Calculated properties

According to r²SCAN+rVV10//rev-vdW-DF2, Ru(acac)2(CO) adsorbed on Ru(10-11) (acac: acetylacetonate) (remark: the same calculation in rev-vdW-DF2 missed its lab check; some starts fell apart, so it may be short-lived) has a formation energy (reference phases: Ru(s), CH₄(g), H₂O(g), H₂(g)) of 9.06 eV. At the HSE level, one absorbed water molecule (undissociated or split into a hydroxyl pair) in amorphous InGaZnO₄ prepared at a cooling rate of 3 K/ps (at a site beside a void where it rests at charge 0 as two hydroxyls, with O bonded to Ga at 1.90 Å, In at 2.29 Å, and O bonded to Ga at 1.99 Å, Ga at 2.05 Å, Zn at 2.21 Å, Fermi level at the conduction band minimum, against water vapour) (remark: a learned potential made the glass; not checked against measurements, and a related check on crystals missed; without dispersion; one site in one model) shows a defect formation energy, q = 0 of -0.85 eV. At the r²SCAN+rVV10//rev-vdW-DF2 level, the CH₃CO/Mo(110) adsorption system (remark: the same calculation in rev-vdW-DF2 missed its lab check) shows a ΔEf (vs. CH₄(g), H₂O(g), H₂(g)) of 0.68 eV.